DFT results

monoclinic IrCuZn3 intermetallic in C2/m, no. 12 | r2SCAN | R(450 nm): 51 % | R(550 nm): 56 % | R(633 nm): 57 % | R(650 nm): 58 %